DFT results

rev-vdW-DF2 predicts that PbSnSTe (Amm2) has a mean electron effective mass of 0.13 m_e.
WC gives trigonal InGa4YN6 (#156) ((0001)-plane biaxial strain: -1.5%) a mean electron effective mass of 0.15 m_e.
GFN1-xTB (tight binding) gives monoclinic HfTi3O8 (#10) ((100)-plane biaxial strain: -1%) a mean electron effective mass of 1.41 m_e.
PW91 gives tetragonal PbCdF4 (#123) (under uniaxial strain of +1.5% in the [110] direction) a mean electron effective mass of 0.51 m_e.
DFT-PBE gives tetragonal barium metatitanate (remark: doubtful) a mean electron effective mass of 0.65 m_e. In experiments on it, the electron mass is 6.5 m_e (n-type).
DFT-PBEsol gives trigonal Mg2ZnO3 (#164) (+3% strain along the [0001] axis, no transverse cell relaxation) a mean electron effective mass of 0.28 m_e.
DFT-PBEsol predicts that orthorhombic NaZnHBr2 (#47) (at 5 GPa) has a mean electron effective mass of 0.66 m_e.
vdW-DF-cx gives orthorhombic Na2KS3 (#38) a mean electron effective mass of 0.49 m_e.